DFT results

α-cristobalite SiO2(101) surface with 4.9 single silanol groups per nm², band of the Hf-O stretch of OH bonded to Hf and Ti (mixed with the Hf-O stretch of O bonded to Hf and Ti; skeletal bend at Ti bonded to three Cl and two O; one mode per cell) at the reacting site after the step Hf-O-H* + TiCl4 → Hf-O-TiCl3* + HCl (earlier: HfCl4 binds at O-H and loses Cl as HCl, then H2O replaces the grafted group's Cl with OH, releasing HCl (three times)), cell area 1.6 nm² / rev-vdW-DF2 (remark: the product may have lower forms) / average bond length for the stretching mode: 2.048 Å